First-principles data

compound	symmetry	theory	formation energy per atom [eV/atom]
RbNaNpF6	P-31c	r2SCAN+U	-3.5
SnMgP2O7	P-1	r²SCAN	-2.4
Cs2KCoF6	Immm	r2SCAN+U	-2.8
PdAs2F12	P-1	r2SCAN+rVV10	-2.1
C14H8Cl2O2	P2/c	r2SCAN+rVV10	-0.1
CuPd4La	P-6m2	r²SCAN	-0.6
ScTbK2Te4	P2/m	r2SCAN+rVV10	-1.6
Nb4Ba5LiO15	R-3m	r²SCAN	-3.1
Cu5Pt6Si	Immm	r²SCAN	-0.3
In2Pd7Ca3	R-3m	r²SCAN	-0.7
Sc3Mg3In2	Pmmm	r²SCAN	-0.3
VIrNiS4	Imma	r²SCAN	-0.7
Zr3TaRu4	R-3m	r²SCAN	-0.6
Pu2LaCs3Te6	C2/m	r2SCAN+rVV10	-1.6
PuRbCs2O5	Immm	r2SCAN+U	-2.2
AgNpCl6	C2/m	r2SCAN+rVV10	-1.6
AgRu5Y6	Immm	r²SCAN	-0.3
In3Ag3Sc2	Pmmm	r²SCAN	-0.3
Fe3Zn5	Cmmm	r²SCAN	0.0
C16H17F3N2O2	P-1	r2SCAN+rVV10	-0.3
Tl2Pu2TiS6	C2/m	r2SCAN+rVV10	-1.5
LiCaPO4 (lithium calcium orthophosphate)	P31c	r²SCAN	-2.9
Au3Pd4	C2/m	r²SCAN	0.0
Au2EuCaSb2	P3m1	r2SCAN+rVV10	-0.9